Calculated properties

Calculations on the gas-phase reaction CrO2F2 → CrO2F + F with a collision-limit estimate on r2SCAN-D4//PBE0-D3(BJ) (remark: not checked against measurements) yield an upper-limit estimate of log10(k$_∞$ / s⁻¹) at T = 200 °C of -32.9, an upper-limit estimate of log10(k$_∞$ / s⁻¹) at T = 300 °C of -24.1 and an upper-limit estimate of log10(k$_∞$ / s⁻¹) at T = 400 °C of -17.8.
With a collision-limit estimate on ωB97M-V//PBE0-D3(BJ), we obtain for the gas-phase reaction SnHMe3 → SnMe3 + H (remark: not checked against measurements) an upper-limit estimate of log10(k$_∞$ / s⁻¹) at T = 200 °C of -18.6, an upper-limit estimate of log10(k$_∞$ / s⁻¹) at T = 300 °C of -12.4 and an upper-limit estimate of log10(k$_∞$ / s⁻¹) at T = 400 °C of -8.1.